Simulation summary

Task: estimate the DFT-PBEsol result for CuAu-ordered Ga0.5Al0.5N (remark: doubtful).
Answer: lattice thermal conductivity along the c axis at 300 K 106.9 W/(m K)

Task: estimate the DFT-PBEsol result for WMo2N6 [C222, #21].
Answer: shear modulus (Hill average) 20.87 GPa, Young's modulus (Hill average) 58.57 GPa, highest zone-centre vibration of the computed cell 1150 cm⁻¹, energy of mixing from WN2 and MoN2 in the P6422 structure 2.617 meV/atom, Poisson's ratio (Hill average) 0.403 and longitudinal speed of sound in a polycrystal 5.592 km/s

Q: What does DD-RSH-CAM give for Li4RbCsAsP [Pmm2, #25]?
A: The theoretical smallest direct gap is 1.813 eV.

Q: What does DFT-PBEsol give for MgMo2O4 [Fd-3m]?
A: The energy of formation is -1.8 eV/atom.

Q: What does PET-OMat-S (machine-learned potential) give for Hf6NiAl2 [P-62m]?
A: The volume is 20 Å³/atom.

Task: estimate the rSCAN result for TiSi2C3 [P3m1, #156] (biaxial ε_∥ = +0.5%, (10-10) plane).
Answer: volume 11 Å³/atom

Q: What does DFT (r2SCAN) give for Y2Cu2Zn [Immm] (on the lattice of Y2Pt2Zn)?
A: The density of states within about 0.2 eV of the Fermi level is 0.731 states/eV per atom, the Drude plasma energy (mean over directions) is 4.233 eV and the resistivity times mean free path, ρλ (mean over directions) is 13.13 10⁻¹⁶ Ω m².

Q: What does DFT (r2SCAN) give for Ba2As [I4/mmm] (-1.5% biaxial strain in the (100) plane)?
A: The theoretical band gap is 0.0 eV.

Q: What does DFT (r2SCAN) give for LuTaN2O [Ima2] (remark: without LO-TO splitting)?
A: The top optical phonon is 927 cm-1.

Q: What does r²SCAN-L give for antifluorite potassium telluride (under uniaxial strain of +1.5% in the [001] direction)?
A: The theoretical smallest direct gap is 2.452 eV.

Task: estimate the DFT (r2SCAN) result for Fr2CdH4 [I4/mmm] (remark: doubtful: two programs disagree under PBEsol; without LO-TO splitting).
Answer: top optical phonon 1095 cm-1

Q: What does DFT (r2SCAN) give for BaSrSi [F-43m]?
A: The volume is 40 Å³/atom.

Q: What does hybrid DFT (HSE06) give for ZnCuAuAg [Pmmm, #47]?
A: The density of states within about 0.2 eV of the Fermi level is 0.258 states/eV per atom and the mean Fermi velocity is 11.03 10⁵ m/s.

Q: What does DFT-PBEsol give for Ga2Al5As5Bi2 [R3m, #160]?
A: The density of states within about 0.4 eV of the Fermi level is 0.105 states/eV per atom, the shear modulus (Hill average) is 29.62 GPa, the Young's modulus (Hill average) is 76.24 GPa, the elastic constant C11 is 104.3 GPa, the elastic constant C12 is 41.37 GPa and the elastic constant C13 is 33.21 GPa.

Q: What does r²SCAN+D3(BJ) give for InSbS3 [C2/m, #12]?
A: The mean electron mass is 0.46 m_e.

Q: What does DFT (r2SCAN) give for KRbP2F8 [C2, #5]?
A: The energy of formation is -2.7 eV/atom.